{"compound": "scandium iron antimonide ScFeSb", "space_group": "P63mc, No. 186", "system": "spins alternating (11-20) planes", "method": "SOGGA", "calculated band gap [eV]": 0.00}
{"compound": "sodium scandium titanium oxide Na2ScTiO4", "space_group": "P2/m, No. 10", "method": "HSE", "highest spin moment of any atom [μB]": 0.860}
{"compound": "La2Ag3Al intermetallic", "space_group": "Fmmm, No. 69", "method": "GGA-PBEsol", "average volume per atom [A^3/atom]": 23.0}
{"compound": "Ti4N3O", "space_group": "Cmmm, No. 65", "system": "on the lattice of Ti4C3O", "method": "HSE12s", "calculated band gap [eV]": 0.00}
{"compound": "kesterite Cu2ZnGeTe4", "method": "r²SCAN", "average volume per atom [A^3/atom]": 27.2}
{"compound": "CaZn intermetallic", "space_group": "Pm-3m, No. 221", "method": "r²SCAN", "formation energy [eV/atom]": -0.22}
{"compound": "2H-YCuO2", "space_group": "P63/mmc", "system": "-1.2% biaxial strain in the (10-10) plane", "method": "GGA-PBEsol", "calculated direct band gap [eV]": 2.708}
{"compound": "zinc selenide Zn9Se8", "space_group": "Fm-3m, No. 225", "method": "GGA-PBEsol", "average volume per atom [A^3/atom]": 22.4}
{"compound": "NaAg2InCl6", "space_group": "R3", "method": "MACE-MPA-0 (machine-learned potential)", "B0 [GPa]": 26}
{"compound": "NaBrF2", "space_group": "R-3m, No. 166", "system": "-3.6% biaxial strain in the (0001) plane", "method": "r²SCAN", "calculated direct band gap [eV]": 1.555}
{"compound": "TaSeS", "space_group": "R-3m, No. 166", "method": "rev-vdW-DF2", "electronic DOS in a window of about ±0.2 eV centered on the Fermi energy [states/eV per atom]": 0.547}
{"compound": "Mg4CdSe2Te3", "space_group": "R3m", "method": "r²SCAN", "formation energy [eV/atom]": -1.07}
{"compound": "CdGa2GeAs4", "space_group": "I-42m, No. 121", "system": "on the lattice of CdGa2SnAs4", "method": "HSE", "calculated direct band gap [eV]": 0.382}
{"compound": "lead hafnium sulfide PbHfS3", "space_group": "Pm-3m, No. 221", "experiment": "PbHfS3 (orthorhombic, Pnma): density 6.84 g/cm³ (X-ray density)", "method": "HSE", "unit-cell edge length a [Å]": 4.929, "ρ [g/cm³]": 6.682, "⟨dNN⟩ [Å]": 2.669, "minimum Pb–neighbor distance d_min [Å]": 3.485}
{"compound": "In5AsAlP7", "space_group": "R3m, No. 160", "system": "-3% biaxial strain in the (0001) plane", "method": "PET-OMat-S (machine-learned potential)", "elastic strain energy [meV per atom]": 19.11, "avg. in-plane stress (+ = tension) [GPa]": -4.175}
{"compound": "Hf2GaN", "space_group": "R-3m", "method": "PBEsol+SOC", "electronic DOS in a window of about ±0.2 eV centered on the Fermi energy [states/eV per atom]": 0.359}
{"compound": "HfZr2S3Te3", "space_group": "Cm, No. 8", "system": "-2.4% biaxial strain in the (001) plane", "method": "DFT-LDA", "electronic DOS in a window of about ±0.2 eV centered on the Fermi energy [states/eV per atom]": 0.198}
{"compound": "C7H7IN2S", "space_group": "P-1, No. 2", "system": "at 2 GPa", "method": "HSEsol", "calculated direct band gap [eV]": 3.974, "hole effective mass (harmonic mean over directions) [m_e]": 1.789}
{"compound": "MnC18N5H16O4", "space_group": "P-1, No. 2", "method": "r2SCAN+SOC", "remark": "doubtful", "hole effective mass (harmonic mean over directions) [m_e]": 1.413}
{"compound": "niobium silicide Nb7Si", "space_group": "I4/mmm, No. 139", "method": "GGA-PBEsol", "electronic DOS in a window of about ±0.2 eV centered on the Fermi energy [states/eV per atom]": 1.048}
{"compound": "Sn3HfSSe7", "space_group": "Cm, No. 8", "method": "HSE", "calculated band gap [eV]": 0.55}
{"compound": "Sn3Ge3Cl16", "space_group": "P1", "system": "+4.5% uniaxial strain along [100], other dimensions held", "method": "rVV10", "hole effective mass (harmonic mean over directions) [m_e]": 1.378, "elastic strain energy [meV per atom]": 4.890, "axial stress under uniaxial loading (tensile positive) [GPa]": 1.224}
{"compound": "Cd7STe6", "space_group": "I-4m2, No. 119", "method": "Stillinger-Weber (force field)", "C44 [GPa]": 25.43, "Poisson's ratio (Voigt–Reuss–Hill average)": 0.292, "longitudinal sound velocity vl (polycrystalline) [km s⁻¹]": 3.574, "aggregate shear-wave velocity VS [km s⁻¹]": 1.936, "θD from elastic constants [K]": 201.4}
{"compound": "V8Mo intermetallic", "space_group": "I4/mmm, No. 139", "method": "MACE-MPA-0 (machine-learned potential)", "G_Hill [GPa]": 29.43, "VRH Young's modulus [GPa]": 83.97, "C11 [GPa]": 290.8, "C12 [GPa]": 140.2, "C13 [GPa]": 138.7, "C33 [GPa]": 293.9}